Calculated properties

compound, case, theory, remark, total electron-impact ionization cross section at 70 eV [Å²], total electron-impact ionization cross section at 100 eV [Å²], total electron-impact ionization cross section at 200 eV [Å²], total electron-impact ionization cross section at 500 eV [Å²], total electron-impact ionization cross section at 1000 eV [Å²]
gaseous IrH2F2, name: difluorodihydridoiridium, binary-encounter-Bethe (BEB) theory on G0W0 levels//ωB97X-D3(BJ), not checked against measurements, 9.04, 9.23, 7.96, 5.03, 3.15
gaseous TeO(OH), name: hydroxooxotellurium, binary-encounter-Bethe (BEB) theory on G0W0 levels//ωB97X-D3(BJ), not checked against measurements, 8.22, 8.10, 6.57, 3.93, 2.40
gaseous B(iPr)3, name: triisopropylborane, binary-encounter-Bethe (BEB) theory on G0W0 levels//ωB97X-D3(BJ), not checked against measurements, 29.4, 28.3, 22.1, 12.8, 7.71
gaseous Ti(NHtBu)(OMe)3, name: (tert-butylamido)trimethoxotitanium, binary-encounter-Bethe (BEB) theory on Hartree-Fock orbitals with an ωB97M-V threshold, not checked against measurements, 28.2, 28.1, 23.1, 13.9, 8.50
gaseous CuCl(OH2), name: aquachlorocopper, binary-encounter-Bethe (BEB) theory on G0W0 levels//ωB97X-D3(BJ), not checked against measurements, 9.31, 9.65, 8.72, 5.87, 3.79
gaseous SeEtCl, name: chloro(ethyl)selenium, binary-encounter-Bethe (BEB) theory on G0W0 levels//ωB97X-D3(BJ), not checked against measurements, 13.9, 13.2, 10.1, 5.71, 3.41
gaseous Mo(NtBu)2(OH)2, name: bis(tert-butylimido)dihydroxomolybdenum, binary-encounter-Bethe (BEB) theory on G0W0 levels//ωB97X-D3(BJ), not checked against measurements, 37.0, 36.2, 29.1, 17.2, 10.5
gaseous Cr(CO)6, name: hexacarbonylchromium, binary-encounter-Bethe (BEB) theory on G0W0 levels//ωB97X-D3(BJ), not checked against measurements, 21.1, 21.8, 18.8, 11.9, 7.42